Computed values

| compound | symmetry | system | method | remark | result |
|---|---|---|---|---|---|
| wurtzite lithium bromide | P6_3mc | (10-10) surface plane, 10.7 Å film | PET-OMAD-S (machine-learned potential) | - | surface formation energy 0.2 J m⁻² |
| barium hexaboride | Pm-3m | (110) surface plane, 15.0 Å film | PBEsol | - | surface formation energy 2.8 J m⁻² |
| Ba2ZrCrO6 | I4/mmm | neutral Ba vacancy, 30-atom cell | r2SCAN | - | average displacement of first-nearest-neighbor atoms away from the defect site 0.031 Å; maximum atomic displacement in the host lattice 0.152 Å |
| Ba2Ga3Si | Fmmm | Si-site Cu, 1 in 4 | HSE06 | - | average DOS within approximately ±0.4 eV of the Fermi level 0.405 states/eV per atom |
| Co6ZrSi4 | P-6m2 | neutral Co vacancy (12-fold site), 33-atom cell | TASK | - | average DOS within approximately ±0.4 eV of the Fermi level 0.580 states/eV per atom |
| Ga2Al2BAs5 | R3m | neutral As self-interstitial, 40-atom cell, from the pure elements | PBEsol | doubtful | formation enthalpy 1.0 eV |
| LaLuTa2N4O2 | Fmm2 | - | r2SCAN | - | effective mass of electrons 0.46 m₀ |
| Ti6PdSb | Pm-3 | Mg substituting for Ti, 8.33% Mg | r2SCAN | - | average DOS within approximately ±0.4 eV of the Fermi level 1.056 states/eV per atom |
| La5NS4 | I4/mmm | (110) surface plane, 11.5 Å film | PBEsol | - | surface formation energy 0.6 J m⁻² |
| K2CdSnS4 | I-42m | (100) surface plane, 15.4 Å film | r2SCAN | - | surface formation energy 0.3 J m⁻² |
| VFe2Pt2 | - | slab model of the (001) surface, about 8 Å thick ({110} on the underlying tetragonal axes), with Ir for the outermost Pt | r2SCAN | doubtful | total magnetic moment per atom 1.0 μB per atom |
| Au3Ag2Sn3 | P63/mcm | (11-20) surface, 8.2 Å film | HSE06 | doubtful: it includes the strain energy of another functional's geometry | surface formation energy 0.5 J m⁻² |